{"compound": "TlMg₂Li", "space_group": "Fm3̄m, no. 225", "method": "PBEsol + Boltzmann transport with electron-phonon scattering", "remark": "the same calculation in r2SCAN missed its lab check on Hall coefficients for a constant mean free path; the lattice has imaginary phonons at 295 K in one or more functionals", "ordinary low-field Hall coefficient R_H at 295 K (negative for electrons) [×10⁻¹⁰ m³/C]": 4.73, "μ_Hall (T = 295 K, e-ph scattering only) [cm² V⁻¹ s⁻¹]": 15}